Simulation summary

- orthorhombic CuCo5Ti6 (Immm): EAM (force field) atomic volume 14.3 Å³/atom